With DFT-LDA, we obtain for the (010) face of PbZnS2 (Cm, no. 8) (7.5 Å slab) (remark: doubtful: the cells may differ in a second way, such as a distortion that only some of them made, so their differences needn't come from the stated change) a VBM depth below vacuum of 5.53 eV.